Computed values

Task: estimate the optB88-vdW//r²SCAN+rVV10 result for (3-aminopropyl)triethoxysilane adsorbed on pristine TiN(100) (supercell area of 1.16 nm²) (remark: not checked against measurements; crowded by its periodic images).
Answer: adsorption energy of the intact molecule, negative when bound -2.80 eV

Q: What does optB88-vdW//r²SCAN+rVV10 give for dichlorobis(cyclopentadienyl)hafnium adsorbed on a full inhibitor layer of bis(dimethylamino)dimethylsilane (bound by SiMe2(NMe2)2 → SiC4H12N* + C2H6N*; 1.3 per nm²), less one molecule per cell, on clean W(110) (supercell area of 1.48 nm²) (remark: not checked against measurements)?
A: The adsorption energy of the intact molecule, negative when bound is -1.60 eV.

Q: What does HSE06-D3(BJ)//r²SCAN+rVV10 give for isopropoxodimethylaluminium adsorbed on a-SiO₂ with a surface OH coverage of 4.1 per nm² (supercell area of 1.45 nm²) (remark: not checked against measurements; one patch of a glass that a learned potential made; the reference surface relaxed to a lower form; the slab has a lower form)?
A: The adsorption energy of the intact molecule, negative when bound is -1.81 eV.

Q: What does r²SCAN+rVV10 give for HfI4 adsorbed on a full inhibitor layer of acetic acid (bound by AcOH → C2H3O2* + ½ H2; 7.6 per nm²) on clean Ru(0001) (supercell area of 1.57 nm²) (remark: not checked against measurements)?
A: The adsorption energy of the intact molecule, negative when bound is -0.48 eV.